DFT results

Q: What does rev-vdW-DF2 give for the reaction SiF3* → SiF2* + F* on Mo(321)?
A: The Si-F bond length in the transition state (breaking bond) is 2.08 Å, the TS imaginary mode frequency with a frozen slab (absolute value) is 158 cm-1, the total net Bader charge of the adsorbed species in the TS geometry is -0.90 e and the E_ZPE(TS) − E_ZPE(IS) is -0.03 eV.

Q: What does rev-vdW-DF2 give for the cleavage of adsorbed SiF3N(CH3)2 into adsorbed SiF2N(CH3)2 and one F adatom on the Si-terminated (021) face of TiSi2 in the C49 structure (lattice constants ordered a < c < b) (remark: DFT didn't follow the whole path)?
A: The Si-F bond length in the transition state (breaking bond) is 1.63 Å, the TS imaginary mode frequency with a frozen slab (absolute value) is 83 cm-1, the total net Bader charge of the adsorbed species in the TS geometry is -0.32 e and the E_ZPE(TS) − E_ZPE(IS) is 0.00 eV.

Task: estimate the rev-vdW-DF2 result for loss of one F atom from adsorbed SiF2 to the surface, forming SiF* and F*, on Si-terminated WSi2(112) in the tetragonal phase (remark: the surface itself rearranges).
Answer: Si-F bond length in the transition state (breaking bond) 1.72 Å, TS imaginary mode frequency with a frozen slab (absolute value) 23 cm-1, total net Bader charge of the adsorbed species in the TS geometry -0.34 e and E_ZPE(TS) − E_ZPE(IS) -0.02 eV

Task: estimate the rev-vdW-DF2 result for the surface reaction SiF3N(CH3)2_ads → SiF2N(CH3)2_ads + F_ads on NiSi(111), Ni/Si termination (remark: the saddle is mainly another motion than the bond's breaking).
Answer: Si-F bond length in the transition state (breaking bond) 1.68 Å, TS imaginary mode frequency with a frozen slab (absolute value) 68 cm-1, total net Bader charge of the adsorbed species in the TS geometry -0.53 e and E_ZPE(TS) − E_ZPE(IS) -0.02 eV

Q: What does rev-vdW-DF2 give for SiH2F2* → SiH2F* + F* on the Si-terminated NbSi2(10-12) surface?
A: The Si-F bond length in the transition state (breaking bond) is 2.17 Å, the TS imaginary mode frequency with a frozen slab (absolute value) is 176 cm-1, the total net Bader charge of the adsorbed species in the TS geometry is -1.11 e and the E_ZPE(TS) − E_ZPE(IS) is -0.04 eV.

Q: What does rev-vdW-DF2 give for SiFCH3* → SiCH3* + F* on Co/Si-terminated CoSi(100)?
A: The Si-F bond length in the transition state (breaking bond) is 2.09 Å, the TS imaginary mode frequency with a frozen slab (absolute value) is 90 cm-1, the total net Bader charge of the adsorbed species in the TS geometry is -0.17 e and the E_ZPE(TS) − E_ZPE(IS) is -0.01 eV.

Q: What does rev-vdW-DF2 give for SiFCH3* → SiCH3* + F* on the Si-terminated NiSi2(111) surface?
A: The Si-F bond length in the transition state (breaking bond) is 1.99 Å, the TS imaginary mode frequency with a frozen slab (absolute value) is 140 cm-1, the total net Bader charge of the adsorbed species in the TS geometry is -0.30 e and the E_ZPE(TS) − E_ZPE(IS) is -0.03 eV.

Q: What does rev-vdW-DF2 give for SiF3I* → SiF2I* + F* on the Si-terminated CoSi2(111) surface (remark: a lower path, on which other bonds change too, may exist)?
A: The Si-F bond length in the transition state (breaking bond) is 1.68 Å, the TS imaginary mode frequency with a frozen slab (absolute value) is 127 cm-1, the total net Bader charge of the adsorbed species in the TS geometry is -0.33 e and the E_ZPE(TS) − E_ZPE(IS) is -0.04 eV.

Q: What does rev-vdW-DF2 give for the reaction SiHF3* → SiHF2* + F* on Rh(211) (remark: it probably has a faster way to split; DFT didn't follow the whole path)?
A: The Si-F bond length in the transition state (breaking bond) is 1.68 Å, the TS imaginary mode frequency with a frozen slab (absolute value) is 147 cm-1, the total net Bader charge of the adsorbed species in the TS geometry is -0.21 e and the E_ZPE(TS) − E_ZPE(IS) is -0.03 eV.

Task: estimate the rev-vdW-DF2 result for the decomposition of surface-bound SiH2F2 to surface-bound SiH2F and fluorine adatom on Ir(211) (remark: it probably has a faster way to split).
Answer: Si-F bond length in the transition state (breaking bond) 1.72 Å, TS imaginary mode frequency with a frozen slab (absolute value) 171 cm-1, total net Bader charge of the adsorbed species in the TS geometry -0.14 e and E_ZPE(TS) − E_ZPE(IS) -0.02 eV

Task: estimate the rev-vdW-DF2 result for the surface reaction SiF4_ads → SiF3_ads + F_ads on Ti5Si3(0001), Si/Ti termination (remark: the program warned about an electronic state; the barrier may be too low, as DFT didn't follow the whole path).
Answer: Si-F bond length in the transition state (breaking bond) 2.19 Å, TS imaginary mode frequency with a frozen slab (absolute value) 112 cm-1, total net Bader charge of the adsorbed species in the TS geometry -1.32 e and E_ZPE(TS) − E_ZPE(IS) -0.02 eV

Task: estimate the rev-vdW-DF2 result for SiF3I* → SiF2I* + F* on the Si-terminated Mo3Si(110) surface (remark: DFT didn't follow the whole path).
Answer: Si-F bond length in the transition state (breaking bond) 1.66 Å, TS imaginary mode frequency with a frozen slab (absolute value) 144 cm-1, total net Bader charge of the adsorbed species in the TS geometry -0.23 e and E_ZPE(TS) − E_ZPE(IS) -0.03 eV

Q: What does rev-vdW-DF2 give for the decomposition of surface-bound SiF4 to surface-bound SiF3 and fluorine adatom on Ru(0001) (remark: DFT didn't follow the whole path)?
A: The Si-F bond length in the transition state (breaking bond) is 1.67 Å, the TS imaginary mode frequency with a frozen slab (absolute value) is 88 cm-1, the total net Bader charge of the adsorbed species in the TS geometry is -0.39 e and the E_ZPE(TS) − E_ZPE(IS) is -0.04 eV.

Q: What does rev-vdW-DF2 give for the surface reaction SiF3CH3* → SiF2CH3* + F* on the Si-terminated PtSi(011) surface (axes b < a < c)?
A: The Si-F bond length in the transition state (breaking bond) is 1.90 Å, the TS imaginary mode frequency with a frozen slab (absolute value) is 184 cm-1, the total net Bader charge of the adsorbed species in the TS geometry is -0.36 e and the E_ZPE(TS) − E_ZPE(IS) is -0.04 eV.

Q: What does rev-vdW-DF2 give for the reaction SiF2I* → SiFI* + F* on Si-terminated ZrSi2(021) (axes c < a < b)?
A: The Si-F bond length in the transition state (breaking bond) is 2.04 Å, the TS imaginary mode frequency with a frozen slab (absolute value) is 157 cm-1, the total net Bader charge of the adsorbed species in the TS geometry is -0.87 e and the E_ZPE(TS) − E_ZPE(IS) is -0.04 eV.